Calculated properties

Compound  Functional  Remark  Hopping diffusion barrier in the easiest direction [eV]
lone Ni adatom on 1.5% biaxially compressed Pt(111)  r2SCAN+rVV10  not checked against measurements  0.244